Computed values

ZrHfO<sub>4</sub> in Pc, Ta<sub>Hf</sub>–Va<sub>Zr</sub> pair, polar orthorhombic phase, Hf and Zr in alternate (001) planes, charge -1, atom: Ta with 7 O at 1.90 to 2.29 Å, part of the defect / PBEsol ΔSCF on r2SCAN geometries (remark: such values missed their lab check, which had only other elements; the frozen core may make Ta's shifts 10 to 20% too large) / ΔE<sub>B</sub>(Ta 4f) relative to Ta_Hf (q = +1) -0.63 eV
extra Al atom on the surface of free-standing puckered monolayer SnS / rev-vdW-DF2 (remark: the same atoms are lower as another defect; an unsure charge correction; such values missed their lab check) / trap level E<sub>t</sub> − E<sub>v</sub> (1-/2-) 2.11 eV / trap depth E<sub>c</sub> − E<sub>t</sub> (1-/2-) -0.60 eV / (-1/-2) charge transition level relative to the vacuum level -2.68 eV
Hf in place of Zn at the 180° domain wall on (21-30) in wurtzite ZnO, an IDB* with a kink every 2½ cells, whose step moves those kinks, charge +2, one defect per 89 Å² of wall / PBEsol on r2SCAN+rVV10 geometries (remark: not checked against measurements; uncorrected for its images' field, which can attract the wall) / barrier to the wall stepping through the defect in the more favorable direction 0.101 eV / migration barrier for the domain-wall step through the defect, harder direction 0.103 eV / overall energy barrier for the domain wall to pass the defect, easier direction 0.770 eV / overall migration barrier of the domain wall past the defect in the harder direction 0.771 eV
substitutional Cu on the Al sublattice at the Σ7 (321)/[-111] STGB in CsCl-type RuAl, 1.00 nm² per solute atom / DFT (r2SCAN) (remark: not checked against measurements) / E<sub>seg</sub>,min (from a substitutional site in bulk RuAl, negative if bound) -0.42 eV
vanadium and nitrogen co-doped monoclinic ZrO<sub>2</sub> (P21/c) with cation-site and anion-site dopant fractions of 6.25% and 3.12% respectively, σ = 0, single SQS configuration, Zr<sub>30</sub>V<sub>2</sub>O<sub>62</sub>N<sub>2</sub> / r2SCAN+rVV10 (remark: not checked against measurements) / pseudocubic lattice parameter, shortest axis 5.127 Å / intermediate pseudocubic lattice parameter 5.197 Å / max(a<sub>pc</sub>, b<sub>pc</sub>, c<sub>pc</sub>) 5.298 Å
InN:Ge (P63mc, [Ge] = 2.0×10²¹ cm⁻³, 6.25% of In sites), neutral dopants on a regular lattice, r2SCAN cell of the dopant-free crystal, SOC off / LAK on r2SCAN geometries (remark: not checked against measurements) / electron–dopant coupling strength (RMS matrix element × cell volume, Δk = 0.55 Å⁻¹, 1.44 eV from the CB edge) 55 eV Å³
cubic Sc<sub>2</sub>O<sub>3</sub> in Ia-3, Mg<sub>Sc</sub>–Mg<sub>Sc</sub> pair, charge 0, on the Sc site with 6 O at 2.08 to 2.16 Å and the Sc site with 6 O at 2.12 Å, atom: Mg with 6 O at 2.07 to 2.34 Å, part of the defect / HSE06 ΔSCF on r2SCAN geometries (remark: such values missed their lab check, which had only other elements; the frozen core may make Mg's shifts 10 to 20% too large) / ΔE<sub>B</sub>(Mg 2p) relative to Mg_Sc (q = -1) 0.36 eV
a-In–Ga–Zn–O with cation ratio In:Ga:Zn = 2:1:1, Zn atom (bonded to 4 O; 3.00 Å from the defect) at an O vacancy with one H 2.2 Å away (charge -1; as H on metal; the missing O was bonded to 1 In and 2 Ga; the metals nearest to the vacant site are Ga at 1.0 Å, Ga at 1.8 Å, In at 2.7 Å, In at 3.0 Å and Zn at 3.4 Å) / LAK on r2SCAN geometries (remark: such values missed their lab check; a learned potential made the glass; metals trap two of the electrons, and in HSE06 such forms are almost never as stable as charge +1) / ⁶⁷Zn C_Q -13.7 MHz